Calculated properties

When the nickel–gallium complex (Niᵢ–Ga_Si) in silicon (lowest formation energy configuration for each q) is calculated with DFT-HSE06, the relaxation volume (charge state -1, electron reservoir at the VBM) is 6.9 Å³, the relaxation volume in charge state -1 with the Fermi level at the conduction band minimum is 9.8 Å³, the sensitivity of the defect formation energy to biaxial tensile strain in the (001) plane, charge state -1, electron chemical potential at the VBM is -53 meV/%, the lowest slope of formation energy vs. tensile strain among defect orientations, uniaxial stress along [110], charge -1, Fermi level at the valence band maximum is -29 meV/% and the upper limit over orientations of the formation energy vs. tensile strain slope, uniaxial stress along [110], charge -1, Fermi energy at the valence band edge is -21 meV/%.